Calculated properties

PBEsol run on InGaZnO₄ (amorphous, surface OH: 6.9 nm⁻²), band of the Al-O stretch of O bonded to Al, In and Zn (mixed with the skeletal bend at Al bonded to Cl and three O; Zn-O stretch of O bonded to Al, In and Zn; the lower in wavenumber of 2 such; one mode per cell) at the reacting site after the step O-H* + O-AlCl2* → (O)2AlCl* + HCl (earlier: AlCl3 monomer binds at O-H and loses Cl as HCl), cell covering 1.2 square nanometres (remark: such values missed their lab check in r2SCAN+rVV10; one small patch, and a learned potential made the glass; other bonds also changed, which the equation doesn't show; the product may have lower forms) finished: ω_harm = 585 cm-1
HSE06 run on anatase TiO2 [I41/amd], Ni on Ti's site, charge +2, spin 1, about C2 symmetry, nucleus: Ti with 6 O at 1.87 to 2.37 Å, 2.37 Å from the atom with the most spin, mean of 2 alike (remark: a lower, rearranged state exists) finished: spin-up minus spin-down electron count in the atom's Voronoi cell = -0.008 electrons, l = 1 component of the spin population in the atom's PAW sphere = -0.002 electrons, d-orbital spin population in the atom's PAW sphere = -0.006 electrons
r2SCAN+rVV10 run on La/Sc co-doped CaTiO₃ perovskite (4 La replacing Ca and 4 Sc replacing Ti per 8 f.u.), one special quasirandom structure, stress-free (remark: not checked against measurements; the perovskite cell's tilts and polarity may come from its cation order) finished: formation energy relative to 0.5 perovskite CaTiO₃ + 0.5 perovskite LaScO₃ = 76.2 meV per formula unit
HSE06-D3(BJ) on r2SCAN+rVV10 geometries run on AbC/CbA-stacked HfSSe over ZrS₂ (Se, Hf and S planes from the bottom up), site order bottom to top, uppercase = anion, coherently strained layers (remark: not checked against measurements) finished: potential step (top vacuum minus bottom vacuum) = 75.3 mV
PBEsol run on a 3-atom Nb cluster on bare GaAs(110), lowest form found, unreacted with the surface (remark: the same calculation in r2SCAN+rVV10 missed its lab check; an atom lies within the surface; the flat form isn't level) finished: per-atom dissociation energy of the supported cluster into isolated adatoms = 1.32 eV, excess energy per atom relative to the bulk metal = 1.21 eV
RPBE//rev-vdW-DF2 run on CH3CH(CH3)OH adsorbed on Ru(0001) precovered with 1.9 (Cp) per nm², 1.59 nm² cell (remark: the same calculation in rev-vdW-DF2 missed its lab check on clean surfaces; the clean surface's cell may differ in width) finished: change in E_ads with respect to the pristine surface (positive = less strongly bound) = 0.31 eV
PBEsol run on fully passivated Si(100)-2×1 with one NH₂ on each dimer atom along one side of the row and one H on each along the other, band of the Si-N stretch of NH bonded to Mo and Si (mixed with the Mo-N stretch of NH bonded to Mo and Si; the higher in wavenumber of 2 such; one mode per cell) at the reacting site after the step N-H* + MoO2Cl2 → N-MoO2Cl* + HCl, cell covering 1.2 square nanometres (remark: not checked against measurements; the product may have lower forms; rough, from few k-points) finished: IR intensity per cell summed over both in-plane directions = 320 km/mol
harmonic transition-state theory on rev-vdW-DF2 run on elementary step SiF₂CH₃* + * → SiFCH₃* + F* on Mo₅Si₃(110) with Si termination (remark: this method missed its lab check on barriers) finished: log10(kf/s⁻¹) at 200 °C = 7.7, log10(kf/s⁻¹) at 300 °C = 8.6, log10(kf/s⁻¹) at 400 °C = 9.2, base-10 logarithm of the per-site reverse rate constant in s⁻¹ at 300 °C and unit coverages = 9.1
r2SCAN run on w-aluminum nitride, beryllium-silicon pair (Be_Al–Si_Al), most stable configuration of each charge state (remark: not checked against measurements) finished: P_min (q = +1, EF at VBM), lowest principal value of the elastic dipole tensor Pij (P > 0 for expansion) = -11.4 eV, intermediate principal value of the elastic dipole tensor (positive = expansive) for charge state +1, Fermi level at the VBM = -11.3 eV, largest principal value of the elastic dipole tensor in charge state +1 with the Fermi level at the VBM (positive for lattice expansion) = 1.5 eV
HISS run on interstitial oxygen near the interface between amorphous HfO₂ and the underlying amorphous Al₂O₃, host a-Al₂O₃, depth from interface 2: 5.1 Å, bonded neighbors: 2 O at q = +2, 3 Al at q = -2 (remark: one site in one model; includes a wider rearrangement of the stack; the defect moves or rebonds away from this site; not converged with the cell's size; the same calculation in HSE06 missed its lab check) finished: effective electron correlation energy, U_eff, of the defect in charge state -1 = -1.75 eV
optB88-vdW//rev-vdW-DF2 run on the reaction Ni(acac)2* → Ni(acac)* + acac* on Al-terminated Ni2Al3(10-11), acac: acetylacetonate (remark: this method puts whole depositions too far uphill) finished: reaction energy E_rxn, non-interacting separate adsorbates = -1.46 eV
rev-vdW-DF2 run on alpha-cristobalite SiO₂ (101) surface carrying 4.9 × 10¹⁴ single silanols/cm², band of the symmetric N-C stretch of CH3 bonded to N (3 modes per cell) at the reacting site after the step Zr-O-H* + Hf(NMe2)4 → Zr-O-Hf(NMe2)3* + HNMe2 (earlier: ZrCl4 binds at O-H and loses Cl as HCl, then H2O replaces the grafted group's Cl with OH, releasing HCl (three times)), cell covering 1.6 square nanometres (remark: such values missed their lab check in r2SCAN+rVV10; the product may have lower forms) finished: intensity-weighted band center in the harmonic approximation = 954 cm-1
PBEsol on HSE06 geometries run on carbon [Fd-3m, No. 227], sulfur-sulfur pair (S_C–S_C), charge +1, spin 1/2, about C2h symmetry, nucleus: S with 3 C at 1.67 to 1.73 Å and 1 S at 1.70 Å, part of the defect and with the most spin, mean of 2 alike (remark: the isotropic part lacks core polarization) finished: isotropic component of the sulfur-33 hyperfine interaction = -1.02 MHz, ³³S anisotropic hf interaction constant b (A_parallel = a_iso + 2b) = 7.78 MHz
r2SCAN run on hafnon (hafnium silicate), vanadium-for-hafnium substitution, N↑ − N↓ equivalent to 0 μB at q = +1 and 1 μB at q = 0 (remark: such barriers missed their lab check, and real ones can be far lower) finished: hole capture barrier Eb (classical, CCD, initial charge state q = 0) = 0.03 eV, Marcus barrier for hole capture in charge state 0 = 0.02 eV
r2SCAN run on non-crystalline Ga-Zn oxide of metal composition Ga:Zn = 1:1, O atom (bonded to 2 Ga and 1 Zn; 3.61 Å from the defect) at interstitial H (charge +1; as a hydroxyl; nearest metals Ga at 2.3 Å, Zn at 2.4 Å, Zn at 2.5 Å, Ga at 2.7 Å and Ga at 2.8 Å) (remark: such values missed their lab check; a learned potential made the glass) finished: ¹⁷O quadrupolar coupling constant C_Q = 4.54 MHz, asymmetry ηQ of the quadrupole coupling tensor = 0.36
HSE06 run on Ga7AlAs8 [F-43m], Cu on Al's site, an ordered alloy, with the pure elements as reservoirs (remark: not checked against measurements) finished: defect formation energy at mid-gap = 2.02 eV, favoured charge state with the Fermi energy at the middle of the band gap = -2 e, defect formation energy of the 0 charge state for EF at the valence band edge = 2.64 eV, defect formation energy of the -1 charge state for EF at the valence band edge = 2.82 eV, defect formation energy of the -2 charge state for EF at the valence band edge = 3.51 eV
rev-vdW-DF2 on r2SCAN+rVV10 geometries run on GeS₂ glass, reaction S-S + NH3 → S-NH2 + H-S of one molecule with one S-S bond, at one 2.05 Å bond picked for a low transition state and for a low product, with the attacked S bonded to 1 S and 1 Ge, and the leaving S to 1 S and 1 Ge at an angle of 104° to the bond (remark: the same calculation in r2SCAN+rVV10 missed its lab check on reaction energies; a learned potential made the glass; other bonds change too) finished: ΔEr with respect to the isolated gas molecule and the empty glass host (exothermic if < 0) = -0.31 eV
r2SCAN run on heavily doped CdTe (F-43m) with 6.25% substitution of Cd by Li ([Li] = 9.0×10²⁰ cm⁻³), periodically repeated neutral impurities, r2SCAN+rVV10 lattice of the pure host (remark: not checked against measurements) finished: (E_VBM − EF)_SOC − (E_VBM − EF)_noSOC for the rigid-band pristine host with the same number of holes = 0.146 eV
HSE06 ΔSCF run on bilayer of a-Al₂O₃ on top of a-InGaZnO₄, O atom (bonded to 1 H at 0.97 Å, 1 Ga at 1.85 Å and 1 Zn at 1.94 Å; bonded to the added H; 1.5 Å into the amorphous InGaZnO4 from the interface) at Sn on Ga's site with added H (charge +2; 2.0 Å into the amorphous InGaZnO4 from the interface) in a stack (remark: atoms' shifts narrowly missed their lab check; one small model of the interface; includes a wider rearrangement of the stack) finished: O 1s chemical shift relative to the same atom in the absence of the defect = 2.61 eV
rev-vdW-DF2 run on the reaction Ni(EtCp)2* → Ni(cyclo[C(CHCH3)CHCHCHCH])(EtCp)* + H* on Al-terminated NiAl(100) finished: TS C···H distance (bond cleavage) = 1.77 angstrom, absolute value of the transition-state imaginary frequency, frozen slab = 690 cm-1, q_ads(TS), net Bader charge = -2.13 e, ZPE(TS) − ZPE(reactant state) = -0.24 eV
PBEsol ΔSCF on r2SCAN geometries run on zirconium silicate [I4₁/amd, No. 141], phosphorus-vacancy pair (P_Si–Va_Si), charge -3, atom: P with 4 O at 1.53 to 1.55 Å, part of the defect (remark: such values missed their lab check, which had only other elements) finished: P 2p core-level shift with respect to P_Si in the +1 charge state = -1.01 eV
binary-encounter-Bethe (BEB) theory on Hartree-Fock orbitals with an ωB97M-V threshold run on gaseous SnHI, name: hydridoiodotin (remark: this method missed its lab check) finished: maximum of the total ionization cross section σ_ion(E) for electron collisions = 10.6 Å²
ωB97X-D3(BJ) run on transition state of the gas-phase oxidative addition Rh(C2H4)2(acac) + SiH2Cl2 → Rh(SiH2Cl)(C2H4)2(acac)Cl, singlet path; acac: acetylacetonate finished: length of the Si-Cl bond being cleaved = 2.24 angstrom, Si-Cl Mayer bond order (breaking bond) = 0.73, r(Rh–Si) for the bond being formed = 2.50 angstrom, BO_Mayer(Rh–Si) of the forming bond = 0.56, r(Rh–Cl) for the bond being formed = 2.42 angstrom, BO_Mayer(Rh–Cl) of the forming bond = 0.53
binary-encounter-Bethe (BEB) theory on Hartree-Fock orbitals with an ωB97M-V threshold run on gaseous Co(SiCl3)(CO)3, name: tricarbonyl(trichlorosilyl)cobalt (remark: not checked against measurements; its ionization threshold is unsure) finished: total electron-impact ionization cross section Q_ion(10 eV) = 0.164 Å², total electron-impact ionization cross section Q_ion(12 eV) = 0.570 Å², total electron-impact ionization cross section Q_ion(15 eV) = 1.96 Å²